First-principles data

Calculations on CuAu-ordered AlGaN$_{2}$ with WC (remark: doubtful: it includes the strain energy of another functional's geometry) yield an energy of mixing from AlN and GaN in the F-43m structure of 0.679 meV/atom.